GeC5 (P3m1) (+2.4% biaxial strain in the (0001) plane, other dimensions held) was studied in r2SCAN, where its conduction-band effective mass equals 0.42 m_e.
Pb2ZrTiO6 (P4/mmm) was studied in LDA, where its atomic volume equals 13 A^3/atom.
Within PET-OMat-S (machine-learned potential), Ga2InAs3 (Imm2) (in the unit cell of InGa2P3) is found to have a compression modulus of 96 GPa.
Rb5Cl3Br2 (Immm) ((001) biaxial strain, ε∥ = +1%, ε⊥ = 0) was studied in HSE06@PBE, where its calculated direct band gap equals 5.646 eV.